{"compound": "ordered In0.5Ga0.5Bi (110) surface", "space_group": "No. 12", "system": "12.8 Å film", "method": "mBEEF", "E_vac − EF [eV]": 4.22}
{"compound": "ordered In0.75Ga0.25P", "space_group": "No. 24", "system": "neutral P on the In site (P_In) (site 2 of 3), 32-atom cell", "method": "DFT (PBEsol)", "mean outward NN displacement Δr around the defect [Å]": -0.142, "max. displacement of host atoms [Å]": 0.161}
{"compound": "O2ScY", "space_group": "No. 166", "method": "HSE06 hybrid DFT", "computed E_LUMO − E_HOMO [eV]": 0.000}
{"compound": "CuGaO6Sn2", "space_group": "No. 146", "system": "neutral Ga vacancy (V_Ga), 40-atom cell", "method": "r2SCAN meta-GGA", "remark": "doubtful: a missing or small moment may come from starting with too little spin, or none", "electronic DOS in a window of about ±0.4 eV centered on the Fermi energy [states/eV per atom]": 0.502}
{"compound": "chalcopyrite magnesium germanium phosphide", "method": "DD-r2SCANH", "computed largest gap near EF [eV]": 2.330, "computed E_LUMO − E_HOMO [eV]": 2.330, "measured": "MgGeP2 (sphalerite, F-43m): band gap = 2.0 eV"}
{"compound": "Pd4Zr3", "space_group": "No. 148", "system": "Pt-for-Pd substitution (Pt_Pd) (site 2 of 3), 1 in 16", "method": "r2SCAN+SOC", "electronic DOS in a window of about ±0.4 eV centered on the Fermi energy [states/eV per atom]": 0.695}
{"compound": "Zn3Hg4STe6", "space_group": "Cm", "method": "PET-MAD-S 1.6 (machine-learned potential)", "volume per atom [Å3/atom]": 30.8}
{"compound": "Li2NiIn", "space_group": "F-43m", "system": "(110) surface, 8.7 Å film", "method": "DFT (PBEsol)", "electronic DOS in a window of about ±0.2 eV centered on the Fermi energy [states/eV per atom]": 0.550}
{"compound": "Ba4LaO12Sn3", "space_group": "No. 229", "method": "BEEF-vdW", "electronic DOS in a window of about ±0.4 eV centered on the Fermi energy [states/eV per atom]": 0.638}
{"compound": "SrPd6Si4", "space_group": "P-6m2", "system": "neutral Pd vacancy (11-fold site), 33-atom cell", "method": "BEEF-vdW", "electronic DOS in a window of about ±0.4 eV centered on the Fermi energy [states/eV per atom]": 0.390}
{"compound": "RuIr8", "space_group": "I4/mmm", "system": "(110) surface, 11.5 Å film", "method": "HISS", "E_vac − EF [eV]": 5.82}
{"compound": "At2Pb", "space_group": "No. 166", "method": "HSE06 hybrid DFT", "computed VBM–CBM gap [eV]": 2.16}
{"compound": "Rh4Pd3PtO8", "space_group": "R-3m", "method": "MACE-MPA-0 (machine-learned potential)", "θD from the mean sound velocity [K]": 309.4}
{"compound": "Au2In3", "system": "(0001) film, about 13 Å thick, with Sn for the outermost In", "method": "DFT (PBEsol)", "electronic DOS in a window of about ±0.2 eV centered on the Fermi energy [states/eV per atom]": 0.507}
{"compound": "CoSeBr", "space_group": "P-1", "system": "P substituting for Se, 1 in 12", "method": "DFT-LDA", "total magnetic moment per cell [Bohr magnetons]": 0.998, "highest spin magnetic moment among all atomic sites [Bohr magnetons]": 0.294}
{"compound": "HfSe2Te2Zr", "space_group": "No. 164", "system": "Sb-for-Se substitution (Sb_Se) (next to 3 Hf), 1 in 16", "method": "rVV10", "substitution energy [eV]": 2.08}